Computed values

With LAK, we obtain for neutral As(i) in tetragonal iron zirconium arsenide FeZrAs2 in P4/nmm (32-atom cell, from the pure elements) (remark: doubtful: it includes the strain energy of another functional's geometry) an E_f of 5.71 eV. Calculations on neutral Al(P) in tetragonal Al4PAs3 in I-42m (64-atom cell, from the pure elements) with DFT (LDA) (remark: doubtful: it includes the strain energy of another functional's geometry) yield an E_f of 4.22 eV.